r²SCAN run on MnFePt₂Ni₇ (Cm) finished: average distance from Mn to its 12 nearest neighbors = 2.545 Å, average distance from Fe to its 12 nearest neighbors = 2.537 Å
r²SCAN run on Mn3FeZn2Al2 (Fmmm) finished: average distance from Mn to its 12 nearest neighbors = 2.661 Å